* neodymium niobium oxide NdNbO4 [C2/c, No. 15]: DFT-r2SCAN nearest neighbours (Nb–O) 1.85 Å, nearest neighbours (Nd–O) 2.42 Å
* KLi3B4O8 [R-3]: DFT-r2SCAN nearest neighbours (B–O) 1.34 Å, nearest neighbours (Li–O) 1.87 Å, nearest neighbours (K–O) 2.66 Å